(010) BeCu3LiSi2SeS6 surface (space group Cc) by r2SCAN meta-GGA => E_surf 0.3 J/m^2
(010) Ti3Al3La5O18 surface (space group C2/m) by r2SCAN meta-GGA => E_surf 1.5 J/m^2
(110) inverse spinel Fe2NiO4 surface (space group Imma) by r2SCAN meta-GGA => E_surf 1.4 J/m^2
(130) Sn2InCuCo2Ta2Hf surface (space group Imm2), no spin by r2SCAN meta-GGA => E_surf 2.2 J/m^2
(112) Magnéli phase V4O7 surface by r2SCAN meta-GGA => E_surf 1.0 J/m^2
Fe5Ni3 (space group P4/mmm), (103) surface by r2SCAN meta-GGA => E_surf 2.5 J/m^2
Ti2Cu2P3 (space group P63/mmc), (20-21) surface by r2SCAN meta-GGA => E_surf 1.2 J/m^2
(150) TcMoCsO7 surface (space group Cmc2_1) by r2SCAN+U+rVV10 (remark: perhaps lowered by a distortion) => E_surf 0.3 J/m^2